formula & space group & theory & result \\
\hline
Cr3Ti4(PO4)6 & P-1 & r2SCAN+U & elastic constant C24 11.8 GPa; elastic constant C25 -0.1 GPa; elastic constant C26 -2.3 GPa; elastic constant C34 -5.8 GPa; elastic constant C35 -2.4 GPa; elastic constant C36 4.6 GPa \\
Y₈CoIr₂ & C2/m, monoclinic & r²SCAN & elastic constant C46 4.4 GPa \\
NiNb2O6 & P321 & r2SCAN+U & elastic constant C11 301 GPa; elastic constant C12 128 GPa; elastic constant C13 153 GPa; elastic constant C33 324 GPa; elastic constant C44 111 GPa; elastic constant C14 0.4 GPa \\
CuPt4Se8 & F-43m & r²SCAN & elastic constant C11 94.7 GPa; elastic constant C12 52.6 GPa; elastic constant C44 35.2 GPa \\
Mg₃Zn₂In₂ & C2/m, monoclinic & r²SCAN & elastic constant C46 -4.7 GPa \\
Bi₃Te₄ & Cmmm, orthorhombic & r2SCAN+rVV10 & elastic constant C11 48.6 GPa; elastic constant C12 13.9 GPa; elastic constant C13 47.6 GPa; elastic constant C22 96.6 GPa; elastic constant C23 12.5 GPa; elastic constant C33 60.5 GPa \\
Sn₄S₅ & I4/m, tetragonal & r2SCAN+rVV10 & elastic constant C11 98.0 GPa; elastic constant C12 32.1 GPa; elastic constant C13 27.9 GPa; elastic constant C33 118 GPa; elastic constant C44 14.2 GPa; elastic constant C66 23.6 GPa \\
MnCr₄Te₈ & R-3m, rhombohedral & r2SCAN+rVV10 & elastic constant C11 78.0 GPa; elastic constant C12 27.7 GPa; elastic constant C13 29.9 GPa; elastic constant C33 52.4 GPa; elastic constant C44 21.7 GPa; elastic constant C14 -6.4 GPa \\
C₄H₇CdN₃O₆S & P-1, triclinic & r2SCAN+rVV10 & elastic constant C45 1.7 GPa; elastic constant C46 0.0 GPa; elastic constant C56 -8.6 GPa \\
Ca5MgPd6 & Immm & r²SCAN & elastic constant C44 28.2 GPa; elastic constant C55 13.7 GPa; elastic constant C66 28.0 GPa \\
ordered SnSe₁.₅S₀.₅ & Pm, monoclinic & r2SCAN+rVV10 & elastic constant C11 27.5 GPa; elastic constant C12 12.2 GPa; elastic constant C13 12.3 GPa; elastic constant C22 116 GPa; elastic constant C23 31.6 GPa; elastic constant C33 117 GPa \\
RhP₃O₉ & Cc, monoclinic & r²SCAN & elastic constant C46 14.4 GPa \\
TiNbMo & P3m1, trigonal & r²SCAN & elastic constant C11 231 GPa; elastic constant C12 171 GPa; elastic constant C13 145 GPa; elastic constant C33 227 GPa; elastic constant C44 76.0 GPa; elastic constant C14 9.1 GPa \\
PrCo₂B₂ & I4/mmm, tetragonal & r²SCAN & elastic constant C11 319 GPa; elastic constant C12 96.7 GPa; elastic constant C13 83.7 GPa; elastic constant C33 206 GPa; elastic constant C44 80.1 GPa; elastic constant C66 141 GPa \\
RhSi4As4 & P1 & r²SCAN & elastic constant C44 42.8 GPa; elastic constant C55 37.6 GPa; elastic constant C66 53.4 GPa; elastic constant C14 2.4 GPa; elastic constant C15 -1.4 GPa; elastic constant C16 -1.9 GPa \\
MgMnCl₆ & C2, monoclinic & r2SCAN+U+rVV10 & elastic constant C46 -0.6 GPa \\